Calculated properties

optB88-vdW predicts that Y₂AsO₂ [I4/mmm] has a density of states within about 0.2 eV of the Fermi level of 0.165 states/eV per atom.
LDA gives Na₂Cu₂SnTe₄ [C2/m] a density of states within about 0.2 eV of the Fermi level of 0.354 states/eV per atom.
r2SCAN+D3(BJ) predicts that Au3Ag [I4/mmm] has a density of states within about 0.2 eV of the Fermi level of 0.258 states/eV per atom, a mean Fermi velocity of 12.94 10⁵ m/s, a Drude plasma energy (mean over directions) of 8.395 eV, a Drude plasma energy (in the basal plane) of 8.286 eV, a Drude plasma energy (along c) of 8.608 eV and a resistivity times mean free path, ρλ (mean over directions) of 9.536 10⁻¹⁶ Ω m².
rev-vdW-DF2 gives Ba₂CuAu [R3m] (keeping the Ba₂CuZn lattice) a density of states within about 0.2 eV of the Fermi level of 0.620 states/eV per atom and a mean Fermi velocity of 3.726 10⁵ m/s.